First-principles data

Calculations on AuCl$_{3}$ (space group P2$_{1}$/c) (+3% (001) biaxial strain, out-of-plane dimension fixed) with DFT-LDA yield an electron effective mass of 2.02 m_0.